DFT results

When ZnPb2N2 (space group I4/mmm, tetragonal) (at p = 2.5 GPa) is calculated with PBEsol, the lattice constant a is 3.815 Å, the c-axis length is 11.83 Å, the mass per unit volume is 9.796 g/cm^3, the mean distance to the closest neighbouring atom is 2.017 Å and the volume change is -4.079 %. When Co3Mn3S8 (space group R-3m, rhombohedral) (+1.2% (0001) biaxial strain) is calculated with PBE, the lattice constant a is 6.805 Å, the c-axis length is 16.49 Å, the mass per unit volume is 4.504 g/cm^3, the mean distance to the closest neighbouring atom is 2.215 Å, the shortest Mn–neighbor distance in the first coordination shell is 2.357 Å and the maximum distance from Mn to its first-shell neighbors is 2.364 Å. When LiAg3S2 (space group Ibam, orthorhombic) (under uniaxial strain of +1.5% in the [100] direction) is calculated with PBEsol, the lattice constant a is 6.893 Å, the cell parameter along the b axis is 11.72 Å, the c-axis length is 6.177 Å, the mass per unit volume is 5.255 g/cm^3, the mean distance to the closest neighbouring atom is 2.354 Å and the shortest Li–neighbor distance in the first coordination shell is 2.420 Å. When ReWS4 (space group P-6m2, hexagonal) is calculated with r2SCAN+D3(BJ), the lattice constant a is 3.200 Å, the c-axis length is 12.16 Å, the mass per unit volume is 7.674 g/cm^3 and the mean distance to the closest neighbouring atom is 2.397 Å.